Calculated properties

* Ga3Al2As5 (I-4m2, no. 119): r2SCAN calculated energy band gap 1.46 eV [measured: Al0.40Ga0.60As (alloy, F-43m): band gap = 1.92 eV (film, 296 K, band-edge photoluminescence peak energy, composition by AES)]
* ScCo2Sn (P4/mmm, no. 123), ordered, space group P4/mmm, 33% unlike pairs: PBEsol calculated energy band gap 0.00 eV
* Li2BeSnSe4 (I-4, no. 82), P = 1.5 GPa: r2SCAN calculated energy band gap 2.36 eV
* SnBr2I2 (C2/c, no. 15), P = 0.5 GPa: rev-vdW-DF2 calculated energy band gap 1.65 eV
* SbPTe2S4 (P1), on the lattice of AsPTe2S4: B3LYP calculated energy band gap 1.87 eV
* K2ZrPoO6 (Fm-3m, no. 225): r2SCAN calculated energy band gap 1.00 eV
* Ti2NiSi2 (P4/mbm, no. 127): LDA calculated energy band gap 0.00 eV
* LaCrSe3 (R-3, no. 148): HSE06 calculated energy band gap 0.74 eV
* Ga3AsTe3 (R3m, no. 160): LDA calculated energy band gap 0.00 eV
* Cs2NiTeO6 (P-3m1): r²SCAN-L calculated energy band gap 1.38 eV
* ZnHgSSe (P3m1, no. 156), fixed CdHgSSe cell: HSEsol calculated energy band gap 0.87 eV
* Sr2LuSbO6 (C2/m, no. 12): HSE06 calculated energy band gap 5.45 eV